A (1 0 0) slab of KGa3 (space group I-4m2) was studied in DFT-r2SCAN, where its specific surface energy equals 0.58 J m-2. Within DFT-r2SCAN, Rb2Zn3O4 (space group C2/c) is found to have a modulus of rigidity (G) of 31 GPa and a modulus of elasticity in tension of 80 GPa.